Mg6PtAu (space group R-3m) by r²SCAN => real part of the dielectric function at 633 nm 2.3, ε″(633 nm) 24
YSc6Mg (space group P-6m2) by r²SCAN => real part of the dielectric function at 633 nm -1.6, ε″(633 nm) 18